DFT results

Formula	Symmetry	System	Method	Remark	Result
Ti3Cr3S	No. 8	-	PBEsol	-	D(E) averaged from about 0.2 eV below to about 0.2 eV above E_F 0.754 states/eV per atom
L12 TiZn3	-	-	PBE	-	D(E) averaged from about 0.2 eV below to about 0.2 eV above E_F 0.817 states/eV per atom; Fermi-surface average of v_F 3.468 10⁵ m/s; VRH shear modulus G 42.57 GPa; aggregate Young's modulus Y (VRH) 111.7 GPa; elastic modulus C11 123.6 GPa; elastic modulus C12 86.97 GPa
YInN2	No. 123	+2% uniaxial strain along [110], other dimensions held	PBEsol	doubtful	D(E) averaged from about 0.2 eV below to about 0.2 eV above E_F 0.044 states/eV per atom
Hf3Nb2C5	No. 166	-	PBEsol	-	D(E) averaged from about 0.2 eV below to about 0.2 eV above E_F 0.291 states/eV per atom
ordered SnS1.5Te0.5	No. 156	-	optB88-vdW	-	D(E) averaged from about 0.2 eV below to about 0.2 eV above E_F 0.277 states/eV per atom
SrCd2Ge2	No. 139	on the lattice of SrZn2Ge2	PBEsol	-	D(E) averaged from about 0.2 eV below to about 0.2 eV above E_F 0.320 states/eV per atom
PdSn4	No. 68	-	r2SCAN	doubtful	D(E) averaged from about 0.2 eV below to about 0.2 eV above E_F 0.317 states/eV per atom
NiRhCo2	No. 156	on the lattice of RuRhCo2	PBEsol	-	D(E) averaged from about 0.2 eV below to about 0.2 eV above E_F 1.157 states/eV per atom; Fermi-surface average of v_F 2.781 10⁵ m/s; spin polarisation of the electronic states near the Fermi level -45.11 %; largest atomic spin magnetic moment 1.774 μ_B; intraband plasma frequency ω_p (isotropic average) 5.542 eV; ab-plane unscreened plasma frequency 6.013 eV
Co6TaGeSi	P-6	spins alternating (0001) planes	revTPSS	-	D(E) averaged from about 0.2 eV below to about 0.2 eV above E_F 1.230 states/eV per atom; largest atomic spin magnetic moment 0.000 μ_B
VTiO3	Pm-3m	at 4 GPa	PBEsol	-	D(E) averaged from about 0.2 eV below to about 0.2 eV above E_F 0.770 states/eV per atom; spin polarisation of the electronic states near the Fermi level 99.09 %; largest atomic spin magnetic moment 2.646 μ_B
AuO2	No. 63	-	PBE+D3(BJ)	-	D(E) averaged from about 0.2 eV below to about 0.2 eV above E_F 0.787 states/eV per atom
NbW2Mo3	No. 12	-0.8% biaxial strain in the (010) plane	rev-vdW-DF2	-	D(E) averaged from about 0.2 eV below to about 0.2 eV above E_F 0.469 states/eV per atom
rhombohedral Bi	No. 166	+1.5% shear strain between [0001] and [11-20]	PBE	doubtful: the average over energy may be far from the value at the Fermi level itself, and can even change the other way	D(E) averaged from about 0.2 eV below to about 0.2 eV above E_F 0.081 states/eV per atom
CuCdAsBr	-	sheet, on the lattice of CuZnAsBr	PBEsol	-	D(E) averaged from about 0.2 eV below to about 0.2 eV above E_F 0.238 states/eV per atom
Ru3SiGe4	No. 156	-	MS2	-	D(E) averaged from about 0.2 eV below to about 0.2 eV above E_F 0.714 states/eV per atom
CuAl2-type Zr2Rh	-	-2.25% biaxial strain in the (001) plane	LAK	-	D(E) averaged from about 0.2 eV below to about 0.2 eV above E_F 1.098 states/eV per atom
PtPdSi2	No. 47	on the lattice of PtPdNi2	LDA	-	D(E) averaged from about 0.2 eV below to about 0.2 eV above E_F 0.559 states/eV per atom; Fermi-surface average of v_F 4.872 10⁵ m/s
HfMoN2	No. 187	+0.8% biaxial strain in the (10-10) plane	PBE	-	D(E) averaged from about 0.2 eV below to about 0.2 eV above E_F 0.279 states/eV per atom; Fermi-surface average of v_F 2.346 10⁵ m/s
SmZnSi	No. 129	-4.5% uniaxial strain along [100], other dimensions held	PBE	-	D(E) averaged from about 0.2 eV below to about 0.2 eV above E_F 2.399 states/eV per atom; spin polarisation of the electronic states near the Fermi level 95.44 %; largest atomic spin magnetic moment 5.484 μ_B; E_strained − E_unstrained 16.05 meV/atom; uniaxial stress (tension positive) -5.595 GPa
ZrMoN2	No. 166	-	PBE	-	D(E) averaged from about 0.2 eV below to about 0.2 eV above E_F 0.534 states/eV per atom; Fermi-surface average of v_F 4.866 10⁵ m/s
Ag6InSn	No. 123	-	PBE	-	D(E) averaged from about 0.2 eV below to about 0.2 eV above E_F 0.291 states/eV per atom
GeSi3C	No. 160	-	LDA	-	D(E) averaged from about 0.2 eV below to about 0.2 eV above E_F 0.111 states/eV per atom
B1 LaS	-	-	WC	-	D(E) averaged from about 0.2 eV below to about 0.2 eV above E_F 0.550 states/eV per atom; Fermi-surface average of v_F 7.181 10⁵ m/s
hexagonal close-packed Mo	-	-	PBEsol	-	D(E) averaged from about 0.2 eV below to about 0.2 eV above E_F 1.281 states/eV per atom; Fermi-surface average of v_F 5.223 10⁵ m/s